In₂AlP₃ (indium aluminum phosphide) (I4̄m2), Al-site Fe (Fe_Al); r2SCAN, against HSE06's band edges; acceptor level above the VBM: 1.03 eV; deepest defect level measured from the nearest band edge: 1.03 eV
CaIn₂P₂ (calcium indium phosphide) (P6₃/mmc); a fit to the RPA's screening (on r2SCAN's bands); range-separation parameter of the model dielectric function: 1.20 Å⁻¹